Mo8RhGa7O32 (Fmm2); r2SCAN+U; shear modulus 104 GPa; Young's modulus 271 GPa
AlAgP2Se6 (C2); r2SCAN+D4; shear modulus 16 GPa; Young's modulus 41 GPa
Zr3SiO (Cmcm); DFT-PBEsol; shear modulus 88 GPa; Young's modulus 225 GPa
Ga11CrNb18 (C2); DFT (r2SCAN); shear modulus 102 GPa; Young's modulus 255 GPa
CuBe2GaS4 (I-42m); DFT (r2SCAN); shear modulus 52 GPa; Young's modulus 131 GPa
Al5Ir3 (C2/c); DFT (r2SCAN); shear modulus 70 GPa; Young's modulus 185 GPa
LiKTe (P4/nmm); DFT (r2SCAN); shear modulus 13 GPa; Young's modulus 32 GPa
Mg4ZnO5 (C2/m); r2SCAN+rVV10; shear modulus 122 GPa; Young's modulus 298 GPa